DFT results

compound  space group  case  method  remark  result
U2PN2(11-20) surface  #164  5.6 Å film  DFT (LDA)  -  magnetic moment per atom 0.47 Bohr magnetons per atom
NiCuF6(11-20) surface  #148  12.2 Å film  DFT (r2SCAN)  doubtful: the run may have ended in a false, metastable or unconverged electronic or spin state  conduction band minimum below the vacuum level 9.17 eV
Ba2TaRuO6  P4/mmm  -  DFT-PBEsol  -  electronic density of states near the Fermi level (within about 0.4 eV) 0.278 states/eV per atom; maximum site-projected spin moment 0.000 μ_B
Ti2MnFe  #225  neutral Mn-on-Ti antisite defect (Mn_Ti), 32-atom cell, from the pure elements  r²SCAN+rVV10  doubtful  E_form 1.29 eV
Au2Cu3  R-3m  (0001) surface, 3.6 Å film  DFT (r2SCAN)  doubtful: the k-mesh, or the interpolation on it, may be too coarse  electronic density of states near the Fermi level (within about 0.2 eV) 0.495 states/eV per atom
Sc4PdGa3(110) surface  #123  7.0 Å film  hybrid DFT (HSE06)  -  theoretical electronic band gap 0.00 eV
Ni2AuCuSn4  P-3m1  Cd substituting for Sn (next to 3 Cu and 3 Ni), 1 in 16  DFT-PBEsol  -  electronic density of states near the Fermi level (within about 0.4 eV) 0.457 states/eV per atom
CsK2OCl  P4/mbm  -  DFT-PBEsol  doubtful  directionally averaged hole effective mass (harmonic mean) 0.825 m₀